crystal; case; theory; remark; ¹⁷O NMR quadrupolar coupling parameter C_Q [MHz]
amorphous InGaZnO4; "O atom (bonded to 2 Ga and 1 Zn; 3.26 Å from the defect) at an O vacancy (charge 0; the missing O was bonded to 1 In and 2 Zn; nearest metals Zn at 1.9 Å, In at 1.9 Å, Zn at 2.3 Å, Ga at 2.8 Å and Ga at 3.0 Å)"; LAK on r2SCAN geometries; "such values missed their lab check; a learned potential made the glass"; 5.85